{"formula": "Mo3WO12", "sg": "Cm", "xc": "hybrid DFT (HSE06)", "calculated direct band gap [eV]": 2.389}
{"formula": "Be2CdZn3Se6", "sg": "P3m1, no. 156", "xc": "TASK", "calculated direct band gap [eV]": 2.877}